Computed values

r²SCAN+rVV10//rev-vdW-DF2 predicts that CH₃CH₂OH* on CH₂CHCHCH₂-precovered Ru(0001), 2.0 CH₂CHCHCH₂ nm⁻² (in-plane cell area 1.02 nm²) (remark: the same calculation in rev-vdW-DF2 missed its lab check on clean surfaces) has an adsorption energy E_ads (negative = bound) of -0.74 eV.
r²SCAN+rVV10 gives GaMe3 adsorbed on Si(111), with one OH on each top Si atom (molecularly adsorbed at 0.87 per nm²) (remark: not checked against measurements; an idealized termination) an adsorption energy (negative if bound) of -0.77 eV.